Simulation summary

Cu2CSe3 (space group C2) by r2SCAN+rVV10 -> formation energy 0.0 eV per atom
SrCuIn5 (space group Amm2), no spin by r2SCAN meta-GGA -> formation energy -0.3 eV per atom
TlNiO3 (space group Pnma) by r2SCAN meta-GGA -> formation energy -0.9 eV per atom
InSn3Sb (space group Imma) by r2SCAN+rVV10 -> formation energy 0.0 eV per atom
FeIn2Se4 (space group I-4) by r2SCAN+rVV10 -> formation energy -0.6 eV per atom
Tl2MoSe4 (space group P-62m) by r2SCAN meta-GGA -> formation energy -0.3 eV per atom
K4AgCuSiF12 (space group Immm) by r2SCAN+U+rVV10 -> formation energy -2.8 eV per atom
LaCoNi4 (space group Cmmm) by r2SCAN meta-GGA -> formation energy -0.2 eV per atom; vs experiment: LaCoNi4 (CaCu5 type, P6/mmm): formation enthalpy = -147.3 kJ/mol (298 K)
InSnBSe5 (space group P3) by r2SCAN+rVV10 -> formation energy -0.4 eV per atom
tetragonal cobalt monoselenide by r2SCAN meta-GGA -> formation energy -0.2 eV per atom; vs experiment: CoSe (P63/mmc): formation enthalpy = -14.6 kcal/mol (298 K)
Pd5Si2F2 (space group P21) by r2SCAN meta-GGA -> formation energy -1.3 eV per atom
La3Si3Sb (space group Cmcm) by r2SCAN meta-GGA -> formation energy -0.9 eV per atom
CoGaSn2Sb3 (space group P-1) by r2SCAN+rVV10 -> formation energy 0.0 eV per atom
Zn4SiN4 (space group Pc) by r2SCAN meta-GGA -> formation energy -0.4 eV per atom
ZnMo2O7 (space group R-3) by r2SCAN meta-GGA -> formation energy -2.0 eV per atom
Mn3ZrS5 (space group Cmcm) by r2SCAN+rVV10 -> formation energy -1.3 eV per atom
CoPdGa2 (space group Fm-3m) by r2SCAN meta-GGA -> formation energy -0.3 eV per atom
Mg6HgO8 (space group Fm-3m) by r2SCAN meta-GGA -> formation energy -2.3 eV per atom
ZnZrO3 (space group Pc) by r2SCAN meta-GGA -> formation energy -2.9 eV per atom
RhSbTeO6 (space group P-1) by r2SCAN+rVV10 -> formation energy -1.2 eV per atom
Ba2MoN2 (space group I-4) by r2SCAN meta-GGA -> formation energy -0.5 eV per atom
Ca4MgO5 (space group Pmn21), no spin by r2SCAN+U -> formation energy -3.2 eV per atom
Ca3Cr2O7 (space group Cmc21) by r2SCAN+U -> formation energy -2.8 eV per atom
CaIrGe2 (space group Cmcm) by BEEF-vdW -> formation energy -0.5 eV per atom
BaHfSnTe5 (space group P-1) by r2SCAN meta-GGA -> formation energy -0.9 eV per atom
LiBiSe2 (space group R-3m) by r2SCAN+rVV10 -> formation energy -0.8 eV per atom
Y2ZnNiSe5 (space group Cm) by r2SCAN+rVV10 -> formation energy -1.4 eV per atom
SrTiSi4N7 (space group P63mc) by r2SCAN meta-GGA -> formation energy -1.4 eV per atom
Mo2MnB2 (space group P4/mbm) by r2SCAN meta-GGA -> formation energy -0.5 eV per atom
PtSnCO6 (space group P21) by r2SCAN+rVV10 -> formation energy -1.3 eV per atom
Sc5Ni2Sb (space group I4/mcm) by DFT (PBEsol) -> formation energy -0.6 eV per atom
MgNiZrO5 (space group Cc), no spin by r2SCAN+U -> formation energy -2.4 eV per atom